(cyclopentadienyl)tris(dimethylamido)hafnium adsorbed on a full inhibitor layer of benzenethiol (bound by PhSH + OH* → C6H5S* + H2O; 4.2 per nm²), less one molecule per cell, on amorphous HfO2 with 6.7 OH per nm² (1.19 nm² cell) was studied in transition-state theory on r2SCAN+rVV10 (remark: not checked against measurements; one patch of a glass that a learned potential made; with estimated vibrations), where its Arrhenius activation energy of molecular desorption (250 °C) equals 0.79 eV, its log10 of the prefactor of molecular desorption in s⁻¹ (250 °C) equals 19.1, its log10 of the rate constant of molecular desorption in s⁻¹ (150 °C) equals 9.7, its log10 of the rate constant of molecular desorption in s⁻¹ (250 °C) equals 11.5 and its log10 of the rate constant of molecular desorption in s⁻¹ (350 °C) equals 12.7. Bis(cyclopentadienyl)dihydridomolybdenum adsorbed on clean (110) facet of W (1.13 nm² supercell) was studied in transition-state theory on optB88-vdW//r2SCAN+rVV10 (remark: not checked against measurements; the adsorbed molecule has a nearly broken bond), where its Arrhenius activation energy of molecular desorption (250 °C) equals 4.69 eV, its log10 of the rate constant of molecular desorption in s⁻¹ (150 °C) equals -37.4, its log10 of the rate constant of molecular desorption in s⁻¹ (250 °C) equals -26.7, its log10 of the rate constant of molecular desorption in s⁻¹ (350 °C) equals -19.5 and its log10 of the rate constant of molecular desorption in s⁻¹ (450 °C) equals -14.3. H2O adsorbed on a full inhibitor layer of HCOOH (bound by HCOOH + OH* → CHO2* + H2O; 4.1 per nm²) on amorphous SiO2 with 4.1 OH per nm² (1.45 nm² cell) was studied in transition-state theory on optB88-vdW//r2SCAN+rVV10 (remark: r2SCAN+rVV10 missed its lab check on layers' densities and losses; one patch of a glass that a learned potential made; the reference surface relaxed to a lower form; the slab has a lower form), where its Arrhenius activation energy of molecular desorption (250 °C) equals 0.46 eV, its log10 of the rate constant of molecular desorption in s⁻¹ (150 °C) equals 9.4, its log10 of the rate constant of molecular desorption in s⁻¹ (250 °C) equals 10.5, its log10 of the rate constant of molecular desorption in s⁻¹ (350 °C) equals 11.2 and its log10 of the rate constant of molecular desorption in s⁻¹ (450 °C) equals 11.7. Within transition-state theory on rev-vdW-DF2//r2SCAN+rVV10, MoO2Cl2 adsorbed on a full inhibitor layer of 1,3-diisopropylimidazol-2-ylidene (bound by IiPr → IiPr*; 0.9 per nm²) on amorphous Al2O3 with 7.2 OH per nm² (1.11 nm² cell) (remark: not checked against measurements; one patch of a glass that a learned potential made; the slab has a lower form; with estimated vibrations) is found to have a Arrhenius activation energy of molecular desorption (400 °C) of 1.56 eV, a log10 of the rate constant of molecular desorption in s⁻¹ (250 °C) of 2.4, a log10 of the rate constant of molecular desorption in s⁻¹ (400 °C) of 5.8 and a log10 of the rate constant of molecular desorption in s⁻¹ (550 °C) of 7.9.